Calculated properties

| Crystal | Symmetry | Case | Method | Remark | Work function [eV] |
|---|---|---|---|---|---|
| AuPSr(1 0 0) | Immm | 6.4 Å thick layer | optB88-vdW | - | 3.27 |
| AuCrTe₂(11-20) | R-3m | 9.9 Å thick layer | hybrid DFT (HSE06) | doubtful: this k-mesh is coarse for a metal | 5.49 |
| Co5NiCu | R3m | (11-20) surface, 6.1 Å film | r²SCAN+rVV10 | - | 4.55 |
| CoSiZr(1 0 0) | Pnma | 9.6 Å thick layer | DFT (PBEsol) | - | 4.77 |